{"compound": "monoclinic NiScAlS4", "space_group": "Cc", "method": "r2SCAN+rVV10", "atomic volume [Å³/atom]": 17.9}
{"compound": "CsRbCu4F12", "space_group": "C2", "method": "r2SCAN+U+rVV10", "atomic volume [Å³/atom]": 14.4}